Calculated properties

At the r2SCAN level, HfTi2Os3 (P-3m1) shows a net spin moment of 0.00 μB/atom.

According to r2SCAN, ScTcRu (No. 74) has a net spin moment of 0.00 μB/atom.

According to r²SCAN+rVV10, ThHO (No. 216) (remark: the magnetic order is undecided) has a net spin moment of 0.16 μB/atom.

At the r²SCAN+rVV10 level, LiLaS2 (No. 156) shows a net spin moment of 0.00 μB/atom.